First-principles data

Li2CdSnS4 (I-42m) by r2SCAN → lowest optical phonon frequency at Γ (imaginary shown as negative) 72.52 cm⁻¹, relative permittivity εr (electronic contribution, averaged over directions) 4.689, directionally averaged long-wavelength refractive index 2.166, refractive index difference ne − no -0.088
Ga5Al3Sb8 (P3m1) by LDA → theoretical energy band gap 0.3 eV
Ba4RhAsBr2 (P2/m) by r²SCAN+D3(BJ) → relative permittivity εr (electronic contribution, averaged over directions) 6.480, directionally averaged long-wavelength refractive index 2.546
AgLi4NBr2 (R-3m) by HSE06 → elastic tensor component C13 24.83 GPa, elastic tensor component C33 72.14 GPa, elastic tensor component C44 13.76 GPa, Hill-averaged Poisson ratio 0.316, longitudinal sound speed in the polycrystalline material 3.957 km/s, transverse acoustic velocity vT in polycrystalline form 2.051 km/s
W3Cu2 (I4/mmm) by HSE06 (remark: without LO-TO splitting) → top zone-centre optical mode 211 cm⁻¹
Li5PO (P4/mmm) by DD-PBE0 → theoretical minimum direct energy gap 2.580 eV
BN (P-6m2) by HSE06+BSE → binding energy Eb of the lowest-energy direct exciton 0.684 eV, spectral position of the lowest-energy bright exciton 5.118 eV, index of refraction at 589 nm (excitons included) 2.180; vs experiment: BN (4-coordinated): refractive index 2.117 (at 589 nm); BN (hexagonal, P63/mmc): exciton binding energy 130 meV, or 0.13 eV
Hg4SSeTe2 (R3m) by HSE06 (remark: without LO-TO splitting) → top zone-centre optical mode 245 cm⁻¹
Cd2Sn2PSb3 (C2) by LAK (remark: doubtful: it includes the strain energy of another functional's geometry) → enthalpy of formation -0.1 eV/atom
SnCdS2 (P3m1) by r2SCAN → volume per atom 26 Å³/atom
ReB2 (R-3m), (10-10) in-plane biaxial strain of +1.6% by r2SCAN → density of states N(E) averaged over approximately EF ± 0.2 eV 0.282 states/eV per atom, ΔE vs. the undeformed cell 9.977 meV/atom, average in-plane stress (σxx + σyy)/2 (tensile > 0) 10.71 GPa
RbAgSe (P6_3/mmc) by HLE16 → mh* (harmonic average over directions) 0.394 m₀